r²SCAN+rVV10 run on CaYAgTe₂S in Cmcm, #63 finished: S quadrupolar coupling magnitude = 6.87 MHz, highest NQR transition frequency for S = 3.97 MHz
r²SCAN+rVV10 run on C₁₂H₁₆AuNS in P1̄, #2 finished: S quadrupolar coupling magnitude = 30.0 MHz, highest NQR transition frequency for S = 15.8 MHz
r2SCAN run on LaPdIrO₆ in P3̄1c, #163 finished: O quadrupolar coupling magnitude = 5.78 MHz, highest NQR transition frequency for O = 1.63 MHz
r²SCAN+U+rVV10 run on NbVCl₆ in P3̄1m, #162 finished: V quadrupolar coupling magnitude = 0.320 MHz, highest NQR transition frequency for V = 0.069 MHz, electric field gradient (EFG) V_zz at chlorine nuclei = -6.23 ×10²¹ V/m², η_Q(Cl) = 0.87, Cl quadrupolar coupling magnitude = 12.3 MHz, highest NQR transition frequency for Cl = 6.89 MHz
r2SCAN run on TiNbSi₂As₂ in P4mm, #99 finished: Nb quadrupolar coupling magnitude = 24.7 MHz, highest NQR transition frequency for Nb = 4.11 MHz, electric field gradient (EFG) V_zz at silicon nuclei = -4.07 ×10²¹ V/m², η_Q(Si) = 0.12
r²SCAN+rVV10 run on Sr2IrN in I-42d finished: N quadrupolar coupling magnitude = 2.06 MHz, highest NQR transition frequency for N = 1.54 MHz
r2SCAN run on Rb₂NaZn₂F₇ in I4/mmm, #139 finished: Na quadrupolar coupling magnitude = 0.172 MHz, highest NQR transition frequency for Na = 0.086 MHz, electric field gradient (EFG) V_zz at zinc nuclei = -1.94 ×10²¹ V/m², η_Q(Zn) = 0.00, Zn quadrupolar coupling magnitude = 5.73 MHz, highest NQR transition frequency for Zn = 1.72 MHz
r²SCAN+rVV10 run on Cs₂Rb₂HgSb₂ in R3̄m, #166 finished: Rb quadrupolar coupling magnitude = 4.67 MHz, highest NQR transition frequency for Rb = 2.33 MHz, electric field gradient (EFG) V_zz at antimony nuclei = 24.8 ×10²¹ V/m², η_Q(Sb) = 0.00, Sb quadrupolar coupling magnitude = 325 MHz, highest NQR transition frequency for Sb = 97.5 MHz
r2SCAN run on CaLaPd₄Ge₂ in P6̄m2, #187 finished: La quadrupolar coupling magnitude = 63.0 MHz, highest NQR transition frequency for La = 13.5 MHz, electric field gradient (EFG) V_zz at germanium nuclei = 7.43 ×10²¹ V/m², η_Q(Ge) = 0.00, Ge quadrupolar coupling magnitude = 35.2 MHz, highest NQR transition frequency for Ge = 5.87 MHz
r²SCAN+rVV10 run on C23H38N2O in C2 finished: N quadrupolar coupling magnitude = 5.13 MHz, highest NQR transition frequency for N = 3.91 MHz
r2SCAN run on LiLa₄CuO₈ in Cmmm, #65 finished: Cu quadrupolar coupling magnitude = 90.5 MHz, highest NQR transition frequency for Cu = 45.3 MHz
r2SCAN run on BaCaAu₃ in Cmcm, #63 finished: Ca quadrupolar coupling magnitude = 0.765 MHz, highest NQR transition frequency for Ca = 0.163 MHz